First-principles data

We ran HSE06 on a boron substitutional on antimony in ordered Ga$_{0.5}$Al$_{0.5}$Sb in P$\bar{4}$m2 (alloy with an ordered atomic arrangement) and found that its nearest-neighbour B–Ga distance, charge state -2 is 2.12 Å and its magnitude of the B displacement from its lattice site for defect charge -2 is 0.03 Å.